Computed values

1. Sn6MgZnO8, sheet: r2SCAN meta-GGA (remark: doubtful) VBM depth below vacuum 5.1 eV
2. ilmenite-type KSbO$_{3}$(10$\bar{1}$1) surface, 13.6 Å film: r2SCAN meta-GGA VBM depth below vacuum 5.0 eV
3. Ti$_{2}$Pt$_{2}$SiGe in P$\bar{4}$m2, #115: r2SCAN meta-GGA (remark: doubtful) one-third of the trace of the high-frequency dielectric tensor 16.86, direction-averaged n(0) 4.106
4. seifertite (SiO$_{2}$), neutral vacancy on the Si sublattice ($\mathrm{V_{Si}}$), 24-atom cell: DFT (PBE) cell spin magnetic moment 4 Bohr magnetons, largest atomic spin magnetic moment 0.455 Bohr magnetons
5. Cs$_{3}$La$_{3}$Si$_{2}$I$_{4}$ in Cc, #9, neutral vacancy on the I sublattice ($\mathrm{V_{I}}$) (site 2 of 4), 24-atom cell: r2SCAN meta-GGA cell spin magnetic moment 1 Bohr magnetons, largest atomic spin magnetic moment 0.090 Bohr magnetons
6. Ga$_{6}$As$_{2}$SbP$_{3}$ in Cm, #8: PBE+D3 (remark: doubtful: it includes the strain energy of another functional's geometry) mixing energy relative to Ga$_{3}$AsSb$_{2}$ and Ga$_{3}$AsP$_{2}$ in the Cmc21 structure 24.15 meV/atom
7. WP in P$\bar{6}$m2, #187: rVV10 (remark: doubtful: it includes the strain energy of another functional's geometry) formation energy per atom -0.3 eV/atom
8. Ga$_{3}$As$_{2}$Sb(010) surface in Cc, #9, 10.7 Å film: DFT (PBEsol) E$_{vac}$ − E$_{CBM}$ 4.0 eV
9. C15 HfZn2 in Fd-3m, Zr substituting for Hf, 1 in 8: DFT (PBEsol) density of states within about 0.4 eV of the Fermi energy 0.915 states/eV per atom
10. ferroelectric LiNbO$_{3}$(11$\bar{2}$0) surface in R3c, #161, 5.1 Å film: DFT (PBEsol) VBM depth below vacuum 6.4 eV
11. SnSi$_{2}$Ge$_{3}$ in Cmc2$_{1}$, #36: PET-OMat-S (machine-learned potential) formation energy per atom 0.0 eV/atom
12. Ge7Si5 in P1, neutral H interstitial, 24-atom cell: vdW-DF computed largest spacing between adjacent energy levels near the Fermi level 0.317 eV, computed energy separation between the highest filled and lowest empty states 0.000 eV
13. YAl$_{2}$Ge$_{2}$ in P$\bar{3}$m1, #164: DFT (PBEsol) formation energy per atom -0.4 eV/atom
14. SnGeSb$_{2}$Te$_{5}$(010) surface in Cm, #8, 6.1 Å film: HSE06 hybrid DFT VBM depth below vacuum 4.5 eV
15. Hf2TiCN2 in Imm2, (010) surface, 4.5 Å film: PBE+rVV10L work function φ 2.7 eV
16. ZrTaNbVC4 in R3m: DFT (PBEsol) lattice parameter a 3.135 Å, unit-cell edge length c 30.51 Å, density 8.901 g/cm^3, average nearest-neighbour interatomic distance 2.191 Å, mean interatomic distance between zirconium and its 6 nearest neighbouring atoms 2.286 Å